We ran TASK on an O vacancy with added 2 H near the interface of Al2O3 on Al0.25Ga0.75N(0001) (0.8 Å into the amorphous Al2O3 from interface 1, the Ga face, (0001), of Al0.25Ga0.75N against Al2O3) (remark: one site in one model; the passivant doesn't stay bonded at the defect; includes a wider rearrangement of the stack; its depth differs with its charge; the same calculation in HSE06 missed its lab check) and found that its thermodynamic charge-state transition energy (+4/+2) from the valence band top of Al0.25Ga0.75N is 1.05 eV. We ran TASK on the nitrogen-vacancy–fluorine complex near the interface of Si3N4-capped polar Al0.25Ga0.75N (Al0.25Ga0.75N side of interface 1 with Si3N4 (Al0.25Ga0.75N(0001), metal polarity), distance 1.4 Å) (remark: one site in one model; a metastable level in HSE06; the same calculation in HSE06 missed its lab check) and found that its thermodynamic charge-state transition energy (+2/+1) from the valence band top of Al0.25Ga0.75N is 2.93 eV and its thermodynamic charge-state transition energy (+1/0) from the valence band top of Al0.25Ga0.75N is 2.14 eV.